Computed values

Formula, Space group, Theory, d_max from Mg to its first coordination shell [Å]
Mg4Sn3S7, Imm2, DFT-HSE06, 2.777